Formula & Symmetry & System & Theory & Remark & Result \\
\hline
MgPd$_7$Sb$_2$As$_2$ & No. 12 & Pb$_{\mathrm{As}}$, 1 in 8 & r²SCAN+rVV10+SOC & - & density of states N(E) averaged over approximately E$_F$ ± 0.4 eV 0.432 states/eV per atom \\
LaMn$_6$Sn$_4$Ge$_2$ & No. 191 & - & DFT (PBEsol) & - & K$_0$ 130 GPa \\
CoAuSn$_6$ & No. 148 & Pd$_{\mathrm{Au}}$, 1 in 4 & r²SCAN+SOC & - & density of states N(E) averaged over approximately E$_F$ ± 0.4 eV 0.516 states/eV per atom \\
Ge$_2$HfTiO$_6$ & No. 160 & (11$\bar{2}$0) slab, 8.4 Å film & HISS & - & CBM depth below vacuum 2.39 eV \\
W$_2$CrSe$_4$Te$_2$ & No. 156 & Bi$_{\mathrm{Se}}$ (site 1 of 4), 1 in 16 & v2-sregTM & doubtful: the moment doesn't fit the electron count, so bands are partly filled on this k-mesh & net spin magnetisation per cell 9.659 Bohr magnetons; highest spin moment of any atom 2.651 Bohr magnetons \\
wurtzite ZnSe & - & Ag$_{\mathrm{Zn}}$, 1 in 18 & rev-vdW-DF2 & doubtful: it includes the strain energy of another functional's geometry & substitution energy 1.94 eV \\
TiTaMo$_2$ & No. 123 & Zr$_{\mathrm{Ta}}$, 1 in 8 & r2SCAN meta-GGA & - & a 4.520 Å; length of lattice vector c 3.192 Å; average distance from the dopant site to its 8 nearest neighbors 2.803 Å; ΔV/V (per-atom volumes) 0.677 % \\
Sr4RuGaO8 & Cmmm & neutral O vacancy (next to 1 Ru), 28-atom cell & DFT (PBEsol) & not the ground state & net spin magnetisation per cell 6 Bohr magnetons; highest spin moment of any atom 1.668 Bohr magnetons \\